Simulation summary

| Crystal | Symmetry | Method | Energy separation between the two highest valence bands [eV] |
|---|---|---|---|
| C16H10HgN4O2 | P-1 | r2SCAN+rVV10 | 0.05 |
| ZnAu2O4 | I41/amd | DFT-r2SCAN | 0.10 |
| B2S3 | R-3c | r2SCAN+rVV10 | 0.00 |
| PbSbSe2F | P4/nmm | r2SCAN+rVV10 | 0.04 |
| Pb3Li4O8 | R-3m | DFT-r2SCAN | 0.05 |
| AgPmSrTe3 | P21/m | r2SCAN+rVV10 | 0.03 |
| Ag2Hg2US6 | C2/m | r2SCAN+rVV10 | 0.67 |
| SnNa2S2F2 | C2/m | DFT-r2SCAN | 0.18 |
| LaSrKCl6 | P-31c | r2SCAN+rVV10 | 0.00 |
| K2TbDySe4 | P2/m | r2SCAN+rVV10 | 0.00 |
| NH4LaCl4 | I41/a | DFT-r2SCAN | 0.16 |
| NiP2O7 | P21 | r2SCAN+U | 0.00 |